At the r2SCAN meta-GGA level, rhombohedral PbSi₃CGe₃ (No. 160) shows a volume of 20 Å³ per atom.

According to PET-OMAD-S (machine-learned potential), CsCl-type CsBr (Pm-3m) (+1.2% biaxial strain in the (110) plane) has a volume of 39 Å³ per atom.

At the DFT (PBE) level, monoclinic NiPt₂IrSi₄ (No. 6) (under 4 GPa pressure) shows a volume of 14 Å³ per atom.

At the DFT (PBE) level, monoclinic VInMg₂O₆ (No. 9) (ε_biax = +3% in the (001) plane) shows a volume of 13 Å³ per atom.